Computed values

anatase TiO2(001) hydroxylated to 4.7 terminal OH groups/nm², surface Ti atom (bonded to 5 O, and to Cl of the adsorbate; 1.6 Å below the adsorbate-free surface's top heavy atom; one of 2 alike) beside intact adsorbed SiHCl3, adsorbate coverage of 0.78 per nm² by r²SCAN ΔSCF on r²SCAN+rVV10 geometries (remark: its lab check passed, but had no case like this; the real surface's full reconstruction is left out; its calibration, in a metal, may not carry over; less sure for a transition metal in a compound) => BE(Ti 2p3/2) relative to E_vac of the surface prior to adsorption (single-line experimental calibration) 463.46 eV